Simulation summary

compound; functional; remark; segregation energy relative to the same defect in bulk NiSi (negative = favourable) [eV]
diffusion of the pair of substitutional Cl and a vacancy on Ni sites along the (011) twin boundary in MnP-type NiSi; r2SCAN meta-GGA; "not checked against measurements; may depend on the cell's width; the defect's lowest form includes an antisite, and might come apart"; -0.81